Simulation summary

We ran PBEsol ΔSCF on r²SCAN+rVV10 geometries on a surface Mo atom (bonded to 10 Mo, and to Zn of the adsorbate; level with the adsorbate-free surface's top heavy atom; one of 3 alike) beside intact adsorbed ZnMe2 on clean (110) surface of molybdenum (coverage 0.89 per nm²) (remark: its lab check passed, but had no case like this; at best metastable, as a reacted form is lower) and found that its binding energy of the Mo 3d5/2 photoemission line (zero at the Fermi level, calibrated using one measured line) is 227.66 eV and its Mo 3d5/2 chemical shift referenced to the substrate's own Mo 3d5/2 line is -0.23 eV.